Calculated properties

uptake of one H₂O molecule by [Cu(C₂H₆O₇P₂)(H₂O)₃](aq) yielding [Cu(C₂H₅O₇P₂)(H₂O)₄]⁻(aq) plus H⁺(aq), ligand, in any protonation state: 1-hydroxyethane-1,1-diphosphonate by r2SCAN-D4/SMD//B3LYP-D4 with no outer waters and a literature proton hydration energy (remark: the same calculation in ωB97M-V/SMD missed its lab check; the method's mean absolute error on like measurements is 4.0 log units) => pK_a at 25 °C 6.9
the aqueous equilibrium [Zr(C2O4)(OH)2(H2O)3] ⇌ [Zr(C2O4)(OH)3(H2O)]⁻ + H2O + H⁺, ligand, in any protonation state: oxalate by DLPNO-CCSD(T)/CBS//B3LYP-D4 plus ωB97M-V/SMD solvation with no outer waters and a literature proton hydration energy (remark: the same calculation in ωB97M-V/SMD missed its lab check; the method's mean absolute error on like measurements is 4.4 log units) => pK_a at 25 °C 3.4
solution-phase equilibrium [Mn(NH₃)₃(H₂O)₃]²⁺ ⇌ [Mn(NH₃)₃(OH)(H₂O)]⁺ + H⁺ + H₂O (solvent: water) by r2SCAN-D4/SMD//B3LYP-D4 with no outer waters and a literature proton hydration energy (remark: the same calculation in ωB97M-V/SMD missed its lab check; the method's mean absolute error on like measurements is 4.0 log units) => pK_a at 25 °C 11.3
ionization of [Ge(C₆H₄O₂)(OH)₂(H₂O)] in water to its conjugate base [Ge(C₆H₄O₂)(OH)₃]⁻ and H⁺, ligand, in any protonation state: catecholate by r2SCAN-D4/SMD//B3LYP-D4 with 12 explicit outer waters (remark: the same calculation in ωB97M-V/SMD missed its lab check; the method's mean absolute error on like measurements is 2.6 log units) => pK_a at 25 °C 1.2
reaction [InCl(H₂O)₅]²⁺ ⇌ [InCl(OH)(H₂O)₄]⁺ + H⁺ in aqueous solution by ωB97M-V/C-PCM//B3LYP-D4 with no outer waters and a literature proton hydration energy (remark: the same calculation in ωB97M-V/SMD missed its lab check) => pK_a at 25 °C -5.0
reaction [Fe(H₂O)₆]²⁺ ⇌ [Fe(OH)(H₂O)₅]⁺ + H⁺ in aqueous solution by r2SCAN-D4/SMD//B3LYP-D4 with no outer waters and a literature proton hydration energy (remark: the same calculation in ωB97M-V/SMD missed its lab check; the method's mean absolute error on like measurements is 4.0 log units) => pK_a at 25 °C 7.0
formation of [Hf(C₄H₃O₆)(OH)₂(H₂O)]⁻ from aqueous [Hf(C₄H₃O₆)(OH)(H₂O)₃] with release of H₂O and H⁺, ligand, in any protonation state: L-tartrate by LC-ωPBE-D3(BJ)/SMD//B3LYP-D4 with no outer waters and a literature proton hydration energy (remark: the same calculation in ωB97M-V/SMD missed its lab check; the method's mean absolute error on like measurements is 4.1 log units) => pK_a at 25 °C 1.8
the aqueous equilibrium [In(C3H2O4)(H2O)4]⁺ ⇌ [In(C3H2O4)(OH)(H2O)3] + H⁺, ligand, in any protonation state: malonate by ωB97M-V/C-PCM//B3LYP-D4 with no outer waters and a literature proton hydration energy (remark: the same calculation in ωB97M-V/SMD missed its lab check) => pK_a at 25 °C -4.7
the aqueous equilibrium [Ag(C6H5N3)(H2O)3]⁺ ⇌ [Ag(C6H4N3)(H2O)] + 2 H2O + H⁺, ligand, in any protonation state: benzotriazole by ωB97M-V/C-PCM//B3LYP-D4 with no outer waters and a literature proton hydration energy (remark: the same calculation in ωB97M-V/SMD missed its lab check; a structure keeps a stray imaginary mode) => pK_a at 25 °C 0.5
reaction [In(NH₃)₂(H₂O)₄]³⁺ ⇌ [In(NH₃)₂(OH)(H₂O)₃]²⁺ + H⁺ in aqueous solution by ωB97M-V/SMD//B3LYP-D4 with 12 explicit outer waters plus a DLPNO-CCSD(T) correction found without them (remark: the same calculation in ωB97M-V/SMD missed its lab check; the method's mean absolute error on like measurements is 1.9 log units) => pK_a at 25 °C 0.9
ionization of [As(OH)₃] in water to its conjugate base [AsO(OH)₂]⁻ and H⁺ by PBE0-D3(BJ)/SMD//B3LYP-D4 with no outer waters and a literature proton hydration energy (remark: the same calculation in ωB97M-V/SMD missed its lab check; the method's mean absolute error on like measurements is 4.1 log units) => pK_a at 25 °C 15.5
the aqueous equilibrium [SbCl(OH)2] + H2O ⇌ [SbCl(OH)3]⁻ + H⁺ by ωB97M-V/SMD//B3LYP-D4 with 12 explicit outer waters (remark: this method missed its lab check; the method's mean absolute error on like measurements is 1.6 log units) => pK_a at 25 °C 2.1, Δ_rG° at 25 °C 12.0 kJ/mol